Calculated properties

monoclinic ordered Bi2Se2.5S0.5 (space group C2/m, #12), positive charge carriers (holes) by r2SCAN + SOC (remark: The undoped crystal's own electrons and holes change the coefficient by 10 μV/K or more up to 10²⁰ per cm³ at 300 K, up to 10²¹ at 600 K and up to 10²¹ at 900 K, and the second set's often at heavier doping and lower temperature too. Those values, of which some even have their sign reversed, hang on the overlap, and on giving electrons and holes the same relaxation time. r2SCAN can close a real gap. HSE06 gives these bands a gap of 0.07 eV) -> highest power factor over relaxation time (with a coefficient of at least 100 microvolt per K, 300 K) 11 ×10¹⁰ W/(m K² s)
tetragonal RuFeYGe2 (space group I-4m2, #119) by r2SCAN + SOC -> orbital moments (spins along c, Fe) 0.054 μB, orbital moments (spins along a, Fe) 0.079 μB
orthorhombic SnCu2Tl2S4 (space group Ibam, #72), using the r²SCAN-relaxed structure by G0W0 from r2SCAN -> calculated least direct gap 1.61 eV
monoclinic V2Te3 (space group C2/m, #12) by r2SCAN + SOC -> magnetic anisotropy constant 0.99 MJ/m³, magnetic anisotropy energy 0.40 meV per magnetic atom
triclinic RbPtS2O8 (space group P-1, #2) by r2SCAN shifted to the HSE06 gap -> direct absorption at 589 nm 18 per μm
HfIrAl5 (space group P4/mmm) by r2SCAN -> quadrupole coupling size (Ir) 178 MHz, highest NQR line (Ir) 88.8 MHz
orthorhombic PtIrHf (space group Cmcm, #63), Mössbauer hyperfine parameters of 193Ir by r2SCAN -> quadrupole splitting (Ir) 3.57 mm/s, field gradient Vzz (Ir) 20.3 ×10²¹ V/m², field gradient's asymmetry (Ir) 0.96
orthorhombic ordered Sc0.5Al0.5N (space group Pmc2_1, #26), substitutional Fe impurity at the Sc site (Fe_{Sc}), in the growth limit that most favours this defect by r2SCAN with HSE06 band edges -> formation energy with Fermi level at valence band top (charge +3) -1.03 eV